interstitial C near the interface between nitrided SiO2 and the polar faces of 4H-SiC, 5.6 Å into the amorphous SiO2 from interface 2, the C face, (000-1), of 4H-SiC against nitrided SiO2, bonded to 2 O + 1 Si at charge +2, bonded to 1 O + 2 Si at charge -2 by HSE06 (remark: one site in one model; a metastable level; not converged with the cell's size; this method missed its lab check) => optical charge-transition level from charge +2 to +1, relative to the 4H-SiC VBM 2.85 eV, E_relax after vertical transition (+2 → +1) 1.53 eV, ΔQ between the relaxed geometries of charge states +2 and +1 3.3 amu^½ Å